First-principles data

- hydroxylated monoclinic HfO2(-111), with 2.3 terminal OH, 2.3 bridging OH and 2.3 H2O per nm², one impact of a neutral 50 eV Ar atom, incident along the normal, on a line that passes 1.16 Å from H 0.2 Å above the top and 1.18 Å from O 0.3 Å below the top, slab at 0 K, depths below the host's highest atom, negative above it: r²SCAN molecular dynamics (remark: the total energy wasn't well conserved; one trajectory, not a mean) projectile kinetic energy at 28 fs 30.65 eV, projectile kinetic energy at 34.3 fs 22.35 eV, projectile kinetic energy at 43.5 fs 4.71 eV, projectile kinetic energy at 68.4 fs 6.10 eV, projectile kinetic energy at 108.6 fs 8.69 eV, projectile kinetic energy at 137.6 fs 8.60 eV